First-principles data

SrSiO3 (P-1), Si vacancy, Wyck. 2i, x/a = 0.38, y/b = 0.66, z/c = 0.71
functional: hybrid DFT (HSE06)
(-2/-4) level relative to the valence band maximum: 4.34 eV
(-2/-4) level's depth below the conduction band minimum: 1.85 eV

Nb0.75Ta2.25B4 (Immm), disordered solid solution
functional: DFT (r2SCAN)
ΔE_f: -0.83 eV atom⁻¹